DFT results

r2SCAN+rVV10 run on wurtzite Al0.67Sc0.33N containing 16.7 at.% lutetium relative to total cations, zero external stress, random alloy modelled by one Al24Sc16Lu8N48 SQS finished: cell volume divided by the number of cation sites = 24.68 Å³, c-to-a ratio = 1.464, average internal parameter u = 0.4101
r2SCAN+rVV10 run on O-deficient orthorhombic Pca2_1 HfO2 with uncompensated vacancies on 1.56% of the O sites, shift-across path via Pbcm (O crosses the cation planes), homogeneous reversal, Hf32O63 cell, zero stress finished: cell volume per cation at the saddle point = 32.09 Å³, calculated band gap (at the transition state) = 2.5 eV
r2SCAN+rVV10 run on polar o-ZrO2 co-doped with cation-site V (12.5%) and anion-site N (6.25%), zero external stress, random alloy modelled by one Zr28V4O60N4 SQS (remark: the polar phase is strongly distorted; a more distorted form of the stress-free polar phase is lower) finished: cell volume divided by the number of cation sites = 33.93 Å³, mean polar displacement of the anions from their fluorite sites = 0.173 Å
r2SCAN+rVV10 run on orthorhombic Pca21 HfO2 in which Y takes 12.5% of the metal sites by filling one adjacent metal plane after another normal to the a axis and 3.12% of the O atoms are removed to balance the charge, fully relaxed Hf28Y4O62 supercell finished: cell volume divided by the number of cation sites = 33.81 Å³, mean polar displacement of the anions from their fluorite sites = 0.241 Å
r2SCAN+rVV10 run on tetragonal P42/nmc phase of HfO2 with 12.5% Ce on cation sites, the dopants filling neighbouring cation planes one after another, planes normal to the polar phase's c axis, fully relaxed Hf28Ce4O64 supercell (remark: the tetragonal cell is distorted, and is tetragonal only on average) finished: cell volume divided by the number of cation sites = 33.95 Å³
r2SCAN+rVV10 run on Al-substituted polar orthorhombic HfO2 with Al on 6.25% of cation sites and 1.56% of the O sites vacant to compensate it, at zero stress, one Hf30Al2O63 SQS realization, spatially uniform switching, roles of polar and spacer layers exchanged (remark: another path to the same state is lower) finished: cell volume per cation at the saddle point = 34.65 Å³, calculated band gap (at the transition state) = 4.1 eV
r2SCAN+rVV10 run on polar orthorhombic (Pca21) HfO2 with uncompensated vacancies on 1.56% of the O sites, (111) film at 0% biaxial strain, Hf32O63 cell, uniform polarization reversal with oxygen crossing the cation planes, through Pbcm finished: cell volume per cation at the saddle point = 32.36 Å³, calculated band gap (at the transition state) = 2.5 eV
r2SCAN+rVV10 run on polar orthorhombic (Pca21) ZrO2 with Ge on 6.25% of the cation sites, uniform switching through the tetragonal structure, (111) film, ε_biax = 0%, one quasirandom Zr30Ge2O64 cell finished: cell volume per cation at the saddle point = 33.98 Å³, calculated band gap (at the transition state) = 4.5 eV
r2SCAN+rVV10 run on polar orthorhombic (Pca21) Hf0.5Zr0.5O2 with Ca on 6.25% of the cation sites and compensating vacancies on 3.12% of the O sites, (001) film at 0% biaxial strain, one quasi-random Hf15Zr15Ca2O62 cell finished: cell volume divided by the number of cation sites = 33.84 Å³, mean polar displacement of the anions from their fluorite sites = 0.264 Å, mean in-plane stress (tensile positive) = 0.0 GPa
r2SCAN+rVV10 run on Al0.83Sc0.17N in the NaCl (B1) structure containing 33.3% gallium on the metal sites, zero external stress, random alloy modelled by one Al24Ga16Sc8N48 SQS finished: cell volume divided by the number of cation sites = 18.30 Å³
r2SCAN+rVV10 run on Mg-substituted polar orthorhombic ZrO2 with Mg on 3.12% of cation sites and 1.56% of the O sites vacant to compensate it, polar-phase (111) in-plane lattice, ε_∥ = -1%, this phase in its lowest-energy epitaxial orientation, single quasirandom Zr31MgO63 supercell finished: cell volume divided by the number of cation sites = 33.55 Å³, mean in-plane stress (tensile positive) = -3.4 GPa
r2SCAN+rVV10 run on wurtzite Al0.75Sc0.25N containing 4.17 at.% lanthanum relative to total cations, zero external stress, random alloy modelled by one Al34Sc12La2N48 SQS finished: cell volume divided by the number of cation sites = 23.18 Å³, c-to-a ratio = 1.557, average internal parameter u = 0.3906
r2SCAN+rVV10 run on Nd-substituted polar orthorhombic ZrO2 with Nd on 6.25% of cation sites and 1.56% of the O sites vacant to compensate it, σ = 0, Zr30Nd2O63 SQS (one configuration), homogeneous P reversal through Pbcm, O anions traversing the metal planes (remark: 4f levels left out) finished: cell volume per cation at the saddle point = 33.71 Å³, calculated band gap (at the transition state) = 3.7 eV
r2SCAN+rVV10 run on tetragonal (P42/nmc) ZrO2 with Ba on 3.12% of the cation sites and compensating vacancies on 1.56% of the O sites, clamped to the polar phase's (111) plane at -2% biaxial strain, in its own lowest orientation, one quasi-random Zr31BaO63 cell (remark: the tetragonal cell is distorted, and is tetragonal only on average) finished: cell volume divided by the number of cation sites = 33.97 Å³, mean in-plane stress (tensile positive) = -1.9 GPa
r2SCAN+rVV10 run on sphalerite-structure ZnO:Mg (75 at.% of cations), zero external stress, random alloy modelled by one Mg36Zn12O48 SQS finished: cell volume divided by the number of cation sites = 23.52 Å³
r2SCAN+rVV10 run on O-deficient orthorhombic Pca2_1 ZrO2 with uncompensated vacancies on 1.56% of the O sites, Zr32O63 cell relaxed to zero stress, P reversal in 32 f.u., lowest-energy path obtained with no constraints imposed finished: cell volume per cation at the saddle point = 33.93 Å³, calculated band gap (at the transition state) = 1.6 eV
r2SCAN+rVV10 run on Er-doped m-Hf0.5Zr0.5O2 (P21/c), 6.25 cat% Er, with 1.56% compensating O vacancies, polar-phase (001) in-plane lattice, ε_∥ = 0%, this phase in its lowest-energy epitaxial orientation, single quasirandom Hf15Zr15Er2O63 supercell finished: cell volume divided by the number of cation sites = 34.79 Å³, mean in-plane stress (tensile positive) = -1.1 GPa
r2SCAN+rVV10 run on Al0.75Sc0.25N in the flat-layer P6_3/mmc-type hexagonal structure (planarity imposed), cation sites 6.25% occupied by Ge and 2.08% vacant for charge neutrality, zero external stress, random alloy modelled by one Al32Sc12Ge3N48 SQS finished: cell volume divided by the number of cation sites = 21.33 Å³, c-to-a ratio = 1.260
r2SCAN+rVV10 run on wurtzite Al0.67Sc0.33N with La on 2.08% of the cation sites, stress-free, one quasi-random Al31Sc16LaN48 cell finished: cell volume divided by the number of cation sites = 23.34 Å³, c-to-a ratio = 1.529, average internal parameter u = 0.3959
r2SCAN+rVV10 run on h-BN-like AlN with 16.7% In substitution on the cation sublattice, layers constrained to be planar, epitaxially strained to the (0001) plane of the wurtzite phase at -2% biaxial strain, single Al40In8N48 SQS finished: cell volume divided by the number of cation sites = 20.58 Å³, c-to-a ratio = 1.582, mean in-plane stress (tensile positive) = -39.8 GPa
r2SCAN+rVV10 run on h-BN-like GaN with 12.5% Sc substitution on the cation sublattice, layers constrained to be planar, zero external stress, random alloy modelled by one Ga42Sc6N48 SQS finished: cell volume divided by the number of cation sites = 22.61 Å³, c-to-a ratio = 1.378
r2SCAN+rVV10 run on AlN in the NaCl (B1) structure containing 8.33% ytterbium on the metal sites, zero external stress, random alloy modelled by one Al44Yb4N48 SQS finished: cell volume divided by the number of cation sites = 17.47 Å³
r2SCAN+rVV10 run on polar orthorhombic (Pca21) Hf0.5Zr0.5O2 with Ca on 3.12% of the cation sites, compensating vacancies on 1.56% of the O sites and uncompensated vacancies on 3.12% of the O sites, stress-free, one quasi-random Zr16Hf15CaO61 cell finished: cell volume divided by the number of cation sites = 33.47 Å³, mean polar displacement of the anions from their fluorite sites = 0.264 Å
r2SCAN+rVV10 run on polar orthorhombic (Pca21) HfO2 with In on 12.5% of the cation sites and Nb on 12.5% of the cation sites, zero external stress, random alloy modelled by one Hf24In4Nb4O64 SQS finished: cell volume divided by the number of cation sites = 33.10 Å³, mean polar displacement of the anions from their fluorite sites = 0.283 Å